Computed values

Formula & Space group & Functional & Remark & Highest Γ-point phonon frequency [cm⁻¹] \\
\hline
CoPtNi2Al4 & I4/mmm & EAM (force field) & without LO-TO splitting & 340 \\